{"formula": "reaction Cu(CF3C(O)CC(CF3)O)(vtms)* → Cu(vtms)* + CF3C(O)CC(CF3)O* on Al-terminated θ-CuAl2(001)", "case": "vtms: vinyltrimethylsilane, SiC5H12", "xc": "rev-vdW-DF2", "dTS(Cu-O), breaking bond [Å]": 2.86, "modulus of the imaginary harmonic frequency of the transition structure on a rigid slab [1/cm]": 64, "net Bader charge of the adsorbate at the transition state [e]": -4.47, "zero-point energy correction to the forward activation energy [eV]": -0.02}